First-principles data

Formula & Symmetry & System & Functional & Result & lab value \\
\hline
lead(IV) sulfide & P$\bar{3}$m1 & - & r²SCAN+rVV10 & density 6.18 g/cm³; energy above competing phases 359 meV/atom; cohesive energy 3.17 eV/atom & - \\
Ni$_{8}$CuF$_{24}$ & Pmmm & - & r²SCAN & density 4.35 g/cm³; energy above competing phases 39 meV/atom; cohesive energy 3.85 eV/atom; states at Fermi level 0.21 per eV per atom & - \\
NiMoB & Pnma & - & r²SCAN & density 8.98 g/cm³; energy above competing phases 15 meV/atom; cohesive energy 5.90 eV/atom; states at Fermi level 0.59 per eV per atom & - \\
Pt$_{6}$SbS$_{11}$ & P2/m & - & r²SCAN & density 7.17 g/cm³; energy above competing phases 33 meV/atom; cohesive energy 4.26 eV/atom & - \\
Al$_{2}$SiO$_{5}$ & I4$_{1}$/amd & - & PBEsol & density 3.35 g/cm³; energy above competing phases 18 meV/atom & Al2SiO5 (andalusite, Pnnm): density 3.2 g/cm³ (293 K) \\
LaZn2NbN4 & P3121 & - & r²SCAN & density 6.30 g/cm³; energy above competing phases -48 meV/atom; cohesive energy 4.98 eV/atom & - \\
Zn$_{2}$HgAsI$_{3}$ & Pmm2 & - & r²SCAN+rVV10 & density 5.66 g/cm³; energy above competing phases 60 meV/atom; cohesive energy 2.06 eV/atom & - \\
Ti2InP & P63/mmc & - & r²SCAN & density 5.53 g/cm³; energy above competing phases 96 meV/atom; cohesive energy 4.59 eV/atom; states at Fermi level 0.41 per eV per atom & - \\
Nb2MoO8 & Cmm2 & no spin & r²SCAN+rVV10 & density 5.19 g/cm³; cohesive energy 6.48 eV/atom & - \\
Co$_{2}$LaSr$_{3}$H$_{12}$ & Pn$\bar{3}$m & - & r²SCAN & density 4.39 g/cm³; energy above competing phases 10 meV/atom; cohesive energy 3.17 eV/atom; states at Fermi level 0.19 per eV per atom & - \\
AlSb$_{7}$O$_{19}$ & C2 & - & r²SCAN & density 6.46 g/cm³; energy above competing phases 18 meV/atom; cohesive energy 4.39 eV/atom & - \\
TcF4 & I4/mmm & - & optB86b-vdW & density 4.66 g/cm³; energy above competing phases 65 meV/atom & - \\
CuLaO$_{2}$ & P6$_{3}$/mmc & - & r²SCAN+U & density 5.36 g/cm³; energy above competing phases 4 meV/atom & - \\
Zn2Ge5N8 & Pmn21 & - & r²SCAN & density 5.75 g/cm³; energy above competing phases 74 meV/atom; cohesive energy 4.23 eV/atom & - \\
In3ScNa2Te6 & P-3m1, no. 164 & - & r²SCAN+rVV10 & density 5.69 g/cm³; energy above competing phases 16 meV/atom; cohesive energy 3.30 eV/atom; states at Fermi level 0.14 per eV per atom & - \\
Ni7O8 & C2/m & - & r²SCAN+U & density 6.27 g/cm³; energy above competing phases 33 meV/atom & - \\
BeZr$_{3}$B$_{5}$ & P$\bar{6}$2m & - & r²SCAN & density 5.79 g/cm³; energy above competing phases -10 meV/atom; cohesive energy 6.70 eV/atom; states at Fermi level 0.19 per eV per atom & - \\
Ta3Tc & P4/mmm & - & r²SCAN & density 15.70 g/cm³; energy above competing phases 17 meV/atom; cohesive energy 7.85 eV/atom; states at Fermi level 0.56 per eV per atom & - \\
Li$_{2}$Ba$_{3}$ZrP$_{4}$O$_{16}$ & P$\bar{3}$ & - & r²SCAN & density 3.99 g/cm³; energy above competing phases 13 meV/atom; cohesive energy 5.83 eV/atom & - \\
SrPbSe2 & I41/amd & - & r²SCAN+rVV10 & density 6.32 g/cm³; cohesive energy 4.14 eV/atom & - \\
ordered Ga$_{0.5}$Al$_{0.5}$N & Pna2$_{1}$ & - & r²SCAN+rVV10 & density 4.78 g/cm³; energy above competing phases 2 meV/atom; cohesive energy 5.29 eV/atom & - \\
UO3 & Pm-3m & - & r²SCAN & density 6.69 g/cm³; energy above competing phases 19 meV/atom; cohesive energy 6.72 eV/atom & density 6.69 g/cm³ (δ, cubic) \\
Ni$_{2}$La$_{2}$Te & R$\bar{3}$m & - & r²SCAN & density 6.91 g/cm³; cohesive energy 4.77 eV/atom; states at Fermi level 0.773 per eV per atom & - \\
CsCuWO4 & F-43m & - & r²SCAN+U & density 4.57 g/cm³; energy above competing phases 104 meV/atom & - \\
WNbTi2C4 & P2/m, no. 10 & - & r²SCAN & density 8.37 g/cm³; energy above competing phases 56 meV/atom; cohesive energy 7.45 eV/atom; states at Fermi level 0.35 per eV per atom & - \\
Ga2AlN3 & P3m1 & - & r²SCAN & density 5.22 g/cm³; energy above competing phases 18 meV/atom; cohesive energy 4.90 eV/atom & - \\
Nb$_{3}$TiO$_{6}$ & P6$_{3}$22 & - & r²SCAN & density 6.08 g/cm³; energy above competing phases 65 meV/atom; cohesive energy 6.81 eV/atom & - \\
Ir$_{3}$Co$_{2}$Fe$_{3}$ & R$\bar{3}$m & - & r²SCAN & density 13.73 g/cm³; energy above competing phases 59 meV/atom; cohesive energy 5.71 eV/atom; states at Fermi level 0.58 per eV per atom & - \\
BeZnTe$_{2}$ & P$\bar{4}$m2 & - & r²SCAN & density 5.36 g/cm³; energy above competing phases 19 meV/atom; cohesive energy 2.95 eV/atom & - \\
sodium tetraiodoaluminate & Pnna & - & r²SCAN & density 3.60 g/cm³; cohesive energy 2.64 eV/atom & - \\
BaLiAs & P4/nmm & - & rev-vdW-DF2 & density 4.69 g/cm³; energy above competing phases -47 meV/atom & - \\
BeZn$_{2}$MgO$_{4}$ & I$\bar{4}$2m & - & r²SCAN & density 4.58 g/cm³; energy above competing phases 76 meV/atom; cohesive energy 4.71 eV/atom & - \\